When an O atom (bonded to 2 In, 1 Ga and 1 Zn; 3.10 Å from the defect) at an O vacancy (charge +2; the missing O was bonded to 1 In, 1 Ga and 1 Zn; nearest metals Zn at 2.4 Å, In at 2.5 Å, Ga at 2.7 Å, Zn at 3.0 Å and In at 3.2 Å) in amorphous InGaZnO4 with a low mass density of 5.53 g cm⁻³ is calculated with r²SCAN (remark: not checked against measurements; a learned potential made the glass; without the cell's charged background, about 0.2 eV higher per unit of positive charge; with the core hole its sign may differ), the initial-state O 1s binding-energy shift (relative to its element's mean in the defect-free film) is 0.46 eV and the initial-state O 1s binding-energy shift (relative to the same atom without the defect) is 0.18 eV.